Simulation summary

Calculations on a neutral tellurium-on-sulfur antisite defect (Te_S) (site 3 of 3) in In2Ga2S3Te (P3m1) (32-atom cell, μ_i = μ_i(pure element)) with rVV10 yield a formation enthalpy of 0.62 eV.
Calculations on a neutral silver-on-antimony antisite defect (Ag_Sb) in silver bismuth antimonide (Ag4BiSb) (F-43m) (48-atom cell, μ_i = μ_i(pure element)) with MACE-MPA-0 (machine-learned potential) yield a formation enthalpy of -0.09 eV.
With PET-OMat-S (machine-learned potential), we obtain for a neutral copper vacancy defect (Vac_Cu) (site 3 of 4) in intermetallic Au5Cu7 (C2/m) (36-site supercell, μ_Cu at the Cu-rich limit) a formation enthalpy of 0.74 eV.
Calculations on a neutral rubidium vacancy defect (Vac_Rb) (4-fold site) in rubidium iridium oxide (Rb4IrO4) (C2/m) (36-atom cell, μ_i = μ_i(pure element)) with SevenNet-l3i5 (machine-learned potential) yield a formation enthalpy of 1.60 eV.
Calculations on a neutral In vacancy in Co2Ni2InSb (P-6m2) (36-atom cell, from the pure elements) with PET-OMat-S (machine-learned potential) (remark: not the ground state) yield a formation enthalpy of -0.13 eV.
With rVV10, we obtain for a neutral selenium vacancy defect (Vac_Se) (site 3 of 4) in ZrPtSe2Te2 (P3m1) (36-atom cell, μ_i = μ_i(pure element)) a formation enthalpy of 3.01 eV.
With r2SCAN+SOC, we obtain for a neutral antimony vacancy defect (Vac_Sb) in Sc5Si2Sb (Fmmm) (32-atom cell, μ_i = μ_i(pure element)) (remark: doubtful: it includes the strain energy of another functional's geometry) a formation enthalpy of 4.51 eV.
Calculations on a neutral Cr vacancy in TiCrC2 (P63/mmc) (32-atom cell, from the pure elements) with PET-OMat-S (machine-learned potential) yield a formation enthalpy of 3.92 eV.
Calculations on a neutral Hf vacancy in HfZrCGe (P-6m2) (32-atom cell, from the pure elements) with DFT (r2SCAN) (remark: doubtful) yield a formation enthalpy of 4.63 eV.
With DFT (r2SCAN), we obtain for a neutral Sn vacancy in Cd2Sn2As3Sb (C2) (32-atom cell, from the pure elements) a formation enthalpy of 1.30 eV.
Calculations on a neutral indium vacancy defect (Vac_In) in ordered In0.4Al0.6Sb (I-4m2) (30-atom cell, μ_i = μ_i(pure element)) with BEEF-vdW (remark: doubtful: it includes the strain energy of another functional's geometry) yield a formation enthalpy of 1.93 eV.
With PET-OMAD-S (machine-learned potential), we obtain for a neutral Ag vacancy in PtAgBi6 (R-3) (32-atom cell, from the pure elements) a formation enthalpy of 0.28 eV.
With TM, we obtain for a neutral molybdenum vacancy defect (Vac_Mo) (site 1 of 2) in Ta2Mo2Se5Te3 (P1) (24-atom cell, μ_i = μ_i(pure element)) (remark: doubtful: it includes the strain energy of another functional's geometry) a formation enthalpy of 3.86 eV.
Calculations on a neutral iridium vacancy defect (Vac_Ir) (site 1 of 2) in Zr2MnIr2NiAl2 (P-4m2) (32-atom cell, μ_i = μ_i(pure element)) with DFT-PBEsol yield a formation enthalpy of 2.48 eV.
Calculations on a neutral Au vacancy (14-fold site) in Sc4Au3In (R-3m) (32-atom cell, from the pure elements) with OFR2 (remark: doubtful: it includes the strain energy of another functional's geometry) yield a formation enthalpy of 2.25 eV.
With hybrid DFT (HSE06), we obtain for neutral oxygen at an interstitial site (O_i) in intermetallic TiW2MoAl12 (Pmm2) (32-atom cell, μ_i = μ_i(pure element)) (remark: doubtful: it includes the strain energy of another functional's geometry) a formation enthalpy of -1.35 eV.
With hybrid DFT (HSE06), we obtain for a neutral Fr vacancy in Fr2PtTe2 (Immm) (35-atom cell, from the pure elements) (remark: doubtful: it includes the strain energy of another functional's geometry) a formation enthalpy of 2.11 eV.
Calculations on the neutral copper self-interstitial (Cu_i) in intermetallic Ag7Cu (I4/mmm) (32-site supercell, μ_Ag at the Ag-rich limit) with hybrid DFT (HSE06) (remark: doubtful: it includes the strain energy of another functional's geometry) yield a formation enthalpy of 1.88 eV.
With vdW-DF2, we obtain for a neutral magnesium-on-zinc antisite defect (Mg_Zn) (site 5 of 5) in MgZn5S2Se4 (Cm) (24-atom cell, μ_i = μ_i(pure element)) (remark: doubtful: it includes the strain energy of another functional's geometry) a formation enthalpy of -1.19 eV.
With PET-OMAD-S (machine-learned potential), we obtain for a neutral gallium vacancy defect (Vac_Ga) (next to 8 Ga, 2 Hf and 2 Zr) in ordered Hf0.5Zr0.5Ga3 (P4/mmm) (32-atom cell, μ_i = μ_i(pure element)) a formation enthalpy of 0.39 eV.
Calculations on a neutral silver-on-magnesium antisite defect (Ag_Mg) in intermetallic MgAg5Zn2 (I4/mcm) (32-atom cell, μ_i = μ_i(pure element)) with r2SCAN-L (remark: doubtful: it includes the strain energy of another functional's geometry) yield a formation enthalpy of 0.36 eV.
Calculations on a neutral Zr interstitial in Zr4CO (Pnc2) (24-atom cell, from the pure elements) with DFT (r2SCAN) yield a formation enthalpy of 5.13 eV.
With vdW-DF2, we obtain for a neutral scandium-on-antimony antisite defect (Sc_Sb) in scandium cobalt antimonide (Sc4CoSb) (C2/c) (24-atom cell, μ_i = μ_i(pure element)) (remark: doubtful: it includes the strain energy of another functional's geometry) a formation enthalpy of 2.41 eV.
With DFT (r2SCAN), we obtain for a neutral Se-on-S antisite (next to 1 Mg and 3 Zn) in MgZn3S2Se2 (R3m) (32-atom cell, from the pure elements) a formation enthalpy of 0.24 eV.
Calculations on a neutral sodium vacancy defect (Vac_Na) in Na2PbGeSe4 (Cm) (32-atom cell, μ_i = μ_i(pure element)) with DFT-PBEsol yield a formation enthalpy of 2.49 eV.
Calculations on a neutral silicon vacancy defect (Vac_Si) (next to 4 Sn) in Sn5Ge4Si3 (Pm) (24-atom cell, μ_i = μ_i(pure element)) with DFT (r2SCAN) (remark: doubtful) yield a formation enthalpy of 0.91 eV.
With DFT-PBEsol, we obtain for neutral hydrogen at an interstitial site (H_i) in intermetallic Nb14MoIn (P4/mmm) (32-atom cell, μ_i = μ_i(pure element)) a formation enthalpy of -0.51 eV.
With DFT-PBEsol, we obtain for a neutral cadmium-on-tellurium antisite defect (Cd_Te) (next to 1 Cd and 3 Mg) in Mg2Cd3Se3Te2 (Cm) (30-atom cell, μ_i = μ_i(pure element)) a formation enthalpy of 3.64 eV.
With SevenNet-0 (machine-learned potential), we obtain for a neutral bismuth vacancy defect (Vac_Bi) in intermetallic PtPd9Bi2 (P4/mmm) (24-atom cell, μ_i = μ_i(pure element)) a formation enthalpy of 2.18 eV.
With N12, we obtain for the neutral cobalt self-interstitial (Co_i) in lead cobalt fluoride (PbCo2F6) (P-31m) (27-atom cell, μ_i = μ_i(pure element)) (remark: doubtful: it includes the strain energy of another functional's geometry) a formation enthalpy of 2.42 eV.
Calculations on a neutral selenium-on-bismuth antisite defect (Se_Bi) in copper bismuth indium selenide (Cu2BiInSe4) (I-42m) (32-atom cell, μ_i = μ_i(pure element)) with DFT (r2SCAN) yield a formation enthalpy of 1.65 eV.
Calculations on neutral carbon at an interstitial site (C_i) in intermetallic RhPd2In4 (I4/mmm) (28-atom cell, μ_i = μ_i(pure element)) with PET-OMAD-S (machine-learned potential) yield a formation enthalpy of 3.88 eV.